DFT results

Within optB88-vdW, Zn₂ScPd₃ (space group P4/mmm, no. 123) (using the Mg₂ScPd₃ cell parameters) is found to have a calculated band gap of 0.00 eV. Experimentally, unstrained Ni3Si (Pm-3m) has a band gap of 0 eV (metallic, no gap). Within HSE12s, Ni3Si (space group Pm-3m) (+2.25% shear strain between [110] and [001]) is found to have a calculated band gap of 0.00 eV. Within AM05, Ir₄Co (space group I4/m, no. 87) is found to have a calculated band gap of 0.00 eV. Within CAM-B3LYP, SrIn₂P₂ (space group R-3m, no. 166) is found to have a calculated band gap of 3.12 eV. KNa₂PO₃S (space group Cm, no. 8) (under biaxial strain of -1.5% in the (001) plane, other dimensions fixed) was studied in MGGAC, where its calculated band gap equals 5.46 eV. InSbCl₆ (space group P312, no. 149) was studied in r²SCAN+D3(BJ), where its calculated band gap equals 3.08 eV. Experiment gives unstrained MgSiO3 (enstatite, Pbca) a band gap of 8.8 eV (300 K, normal-incidence specular reflectance). Within BLYP, akimotoite (magnesium metasilicate) (+0.75% uniaxial strain parallel to [1-100]) is found to have a calculated band gap of 6.36 eV. Measurements on unstrained Ni3Al (Cu3Au type, Pm-3m) find a band gap of 0 eV (a metal, no gap). gamma′-Ni3Al (space group Pm-3m) (-1% uniaxial strain along [001]) was studied in hybrid DFT (HSE06), where its calculated band gap equals 0.00 eV. HfZrGe2 (space group R-3m) (on the lattice of HfTiGe2) was studied in hybrid DFT (HSE06), where its calculated band gap equals 0.00 eV. Within DFT (r2SCAN), Cr₄Ru (space group I4/m, no. 87) (ε_biax = -2% in the (001) plane) is found to have a calculated band gap of 0.00 eV. AgCuSc₂Se₄ (space group I-42m, no. 121) (+1.5% uniaxial strain parallel to [001]) was studied in DFT (PBEsol), where its calculated band gap equals 1.26 eV. Within DFT (LDA), CsInS₂ (space group C2/c, no. 15) is found to have a calculated band gap of 2.23 eV.